Q: What does PBE give for Ag4CTe6O (P-62m)?
A: The ρ is 6.814 g cm⁻³, the average nearest-neighbour interatomic distance is 2.415 Å, the lattice constant a is 6.570 Å, the lattice parameter c is 7.986 Å and the average nearest-neighbor distance at the 6-coordinate Ag site is 2.979 Å.

Q: What does PBE give for Hg3ZnSSe3 (R3m)?
A: The ρ is 6.999 g cm⁻³, the average nearest-neighbour interatomic distance is 2.517 Å, the lattice constant a is 8.576 Å, the lattice parameter c is 10.46 Å and the average nearest-neighbor distance at the 4-coordinate Hg site is 2.677 Å.

Task: estimate the LDA result for Mg6CdZnS8 (Cmmm).
Answer: ρ 3.535 g cm⁻³, average nearest-neighbour interatomic distance 2.551 Å, lattice constant a 7.279 Å, cell length b 20.64 Å, lattice parameter c 3.629 Å and average nearest-neighbor distance at the 6-coordinate S site 2.574 Å

Task: estimate the PBEsol result for In4BAs2Sb3 (R3m).
Answer: ρ 5.721 g cm⁻³, average nearest-neighbour interatomic distance 2.569 Å, lattice constant a 4.300 Å, lattice parameter c 53.58 Å and average nearest-neighbor distance at the 4-coordinate B site 2.489 Å